Calculated properties

## Rh2CuAl8 in C2/m, (010) surface, 20.4 Å film
HSE06 results
electronic DOS in a window of about ±0.2 eV centered on the Fermi energy: 0.282 states/eV per atom

## TiFePt$_{2}$ in I4/mmm, no. 139
HSE12s results
net magnetic moment μ: 0.9 μ_B/atom

## Sc$_{6}$P$_{2}$As$_{3}$Sb in P$\bar{1}$, no. 2, tellurium replacing arsenic (site 1 of 2), sublattice concentration 1/9
LDA results
electronic DOS in a window of about ±0.4 eV centered on the Fermi energy: 0.180 states/eV per atom

## LiThNSe in R$\bar{3}$m, no. 166, cadmium replacing lithium, sublattice concentration 1/8
HSE06 results
remark: doubtful: the moment doesn't fit the electron count, so bands are partly filled on this k-mesh
computed widest band gap in the vicinity of the Fermi level: 2.251 eV
computed HOMO-LUMO gap: 0.000 eV
net spin magnetisation per cell: 0.750 μB
highest spin magnetic moment among all atomic sites: 0.050 μB

## SbSeO in C2, no. 5, sheet, 2-layer slab
HLE17 results
ionization potential: 6.5 eV

## CdZnTe$_{2}$ in P3m1, no. 156, neutral zinc-on-cadmium antisite defect, 36-site supercell, all Δμ = 0 relative to the elemental phases
PBEsol results
defect formation energy: -0.1 eV

## cubic perovskite BaFeO$_{3}$, potassium replacing barium, sublattice concentration 1/8
BEEF-vdW results
electronic DOS in a window of about ±0.4 eV centered on the Fermi energy: 0.285 states/eV per atom
net spin magnetisation per cell: 28.72 μB
highest spin magnetic moment among all atomic sites: 2.901 μB

## ScAl$_{3}$N$_{4}$ in Amm2, no. 38, neutral oxygen interstitial defect, 64 atoms per supercell
HSE06 results
computed widest band gap in the vicinity of the Fermi level: 3.888 eV
computed HOMO-LUMO gap: 3.888 eV

## HfNbMn2 in P4/mmm
PBEsol results
unit-cell edge length a: 3.066 angstrom
cell parameter along the c axis: 6.164 angstrom
theoretical density: 10.92 g cm⁻³
mean nearest-neighbor separation: 2.640 angstrom
minimum atomic pair distance r$_{min}$: 2.620 angstrom

## In$_{3}$Ga$_{3}$S$_{2}$Te$_{4}$ in Cm, no. 8
HSE06+D3 results
computed band-gap energy: 1.6 eV

## RbSbF$_{3}$Br in P$\bar{1}$, no. 2, (010) facet, 20.4 Å slab
PBEsol results
conduction band minimum below the vacuum level: 2.2 eV

## NdTlSe2 in R-3m, (11-20) surface, 4.2 Å film
PBEsol results
remark: not the ground state
surface formation energy: 0.5 J m-2

## W$_{2}$MoGe$_{2}$Si$_{4}$ in I4mm, no. 107, neutral molybdenum vacancy, 36-site supercell, all Δμ = 0 relative to the elemental phases
r²SCAN results
defect formation energy: 3.7 eV

## RhNi$_{3}$Ge$_{4}$ in Pm, no. 6, neutral germanium vacancy (site 1 of 4), 32 atoms per supercell
vdW-DF2 results
electronic DOS in a window of about ±0.4 eV centered on the Fermi energy: 0.420 states/eV per atom

## L12 Mn$_{3}$Sb in Pm$\bar{3}$m, no. 221, (111) facet, 4.3 Å slab
LDA results
net magnetic moment μ: 2.4 μ_B/atom

## CaLaCuTe3 in P21/m
PBEsol results
G$_{Hill}$: 13.47 GPa
E$_{VRH}$: 35.98 GPa
Poisson's ratio from the Hill-averaged bulk and shear moduli: 0.336
longitudinal sound velocity v$_{l}$ (polycrystalline): 3.091 km s⁻¹
isotropic aggregate V$_{S}$: 1.537 km s⁻¹

## Hf$_{3}$Zr$_{2}$Se$_{6}$Te$_{4}$ in P3m1, no. 156
TASK results
electronic DOS in a window of about ±0.4 eV centered on the Fermi energy: 0.144 states/eV per atom

## MgCd$_{2}$Zn$_{2}$S$_{5}$ in Imm2, no. 44, (100) facet, 7.9 Å slab
HSE06 results
computed band-gap energy: 3.0 eV

## palmierite-type Ba$_{3}$Nb$_{2}$O$_{8}$, yttrium replacing niobium, sublattice concentration 1/4
PET-OMat-S (machine-learned potential) results
ΔE$_{sub}$: 4.6 eV

## TiMo$_{3}$Ge$_{7}$Si in Pm, no. 6, neutral germanium vacancy (next to 2 Ge, 2 Mo and 2 Ti), 24-site supercell, all Δμ = 0 relative to the elemental phases
PBEsol results
defect formation energy: 2.9 eV

## Pd$_{3}$Ag$_{4}$ in Immm, no. 71, (010) facet, 9.9 Å slab
PET-MAD-S 1.6 (machine-learned potential) results
surface formation energy: 1.3 J m-2

## rock-salt PbTe in Fm-3m, (110) surface, 9.1 Å film
SevenNet-l3i5 (machine-learned potential) results
surface formation energy: 0.2 J m-2

## Sc$_{2}$InN in Cmcm, no. 63, (001) facet, 9.0 Å slab
HSE06 results
computed band-gap energy: 0.0 eV

## InGaAl2P4 (100) surface in I-42m, 5.6 Å slab
HSE06 results
surface formation energy: 1.0 J m-2

## PNO in Cc, no. 9, fluorine replacing oxygen, sublattice concentration 1/12
PBEsol results
net spin magnetisation per cell: 1 μB
highest spin magnetic moment among all atomic sites: 0.155 μB

## CdHgOSe in Pca2$_{1}$, no. 29, (100) facet, 6.7 Å slab
HSE12s+SOC results
computed band-gap energy: 1.4 eV

## Sn$_{4}$GeS$_{5}$Se$_{5}$, neutral selenium-on-sulfur antisite defect (site 4 of 5) in a sheet, 30 atoms per supercell
PBEsol results
remark: doubtful
ionization potential: 6.2 eV

## CuIn2Sn2 in C2/c, neutral Sn interstitial, 30-atom cell
PBEsol results
electronic DOS in a window of about ±0.4 eV centered on the Fermi energy: 0.423 states/eV per atom

## SnAs in I4mm, neutral As vacancy, 32-atom cell, Sn-rich
WC results
remark: doubtful: it includes the strain energy of another functional's geometry
defect formation energy: 0.8 eV

## V3Zn3Al in P63/m
PET-OMAD-S (machine-learned potential) results
remark: without LO-TO splitting
highest optical phonon frequency at Γ: 389 1/cm

## Rh2CoAl, (11-20) film, about 8 Å thick, with Pt for the outermost Al
r²SCAN results
electronic DOS in a window of about ±0.2 eV centered on the Fermi energy: 0.936 states/eV per atom
spin polarization ratio near the Fermi energy: -16.54 %
highest spin magnetic moment among all atomic sites: 2.116 μB

## IrPt$_{4}$Ni$_{5}$ in P4/mmm, no. 123
HSE06 results
electronic DOS in a window of about ±0.2 eV centered on the Fermi energy: 0.404 states/eV per atom
spin polarization ratio near the Fermi energy: -32.96 %
highest spin magnetic moment among all atomic sites: 1.273 μB